Simulation summary

crystal & case & theory & remark & change in zero-point energy on sublimation [kJ/mol] \\
\hline
solid Mo(C9H14N2)(CO)5 (C9H14N2 has SMILES C=CCN1[C-]=[N+](CC=C)CC1) & P21/c molecular solid, 4 f.u. in each primitive cell, hypothetical packing borrowed from the analogous tungsten compound & rev-vdW-DF2 & this method missed its lab check on differences between like compounds & -5.1 \\
the sublimation 1/2 Ti2(C8H14NO2)2(OiPr)6(s) → TiC17H35NO5(g) (C8H14NO2 has SMILES COCCN=C(C)C=C(C)[O-]) & molecular crystal, space group P-1, 1 formula unit per primitive cell, hypothetical packing copied from the Zr analogue & rev-vdW-DF2 & this method missed its lab check on differences between like compounds & -7.9 \\